Calculated properties

RPBE ΔSCF on r2SCAN+rVV10 geometries predicts that a surface Mo atom (bonded to 10 Mo, and to Cl of the adsorbate; level with the adsorbate-free surface's top heavy atom; one of 6 alike) beside the adsorbed product of the step MoCl5 → MoCl4* + Cl* on pristine Mo(110) (surface coverage 0.89 nm⁻²) (remark: its lab check passed, but had no case like this; the product may have lower forms) has a core-level Mo 3d5/2 binding energy (from the Fermi level, calibrated to one measured line) of 227.70 eV and a core-level Mo 3d5/2 binding-energy shift (relative to the substrate's own line) of -0.20 eV.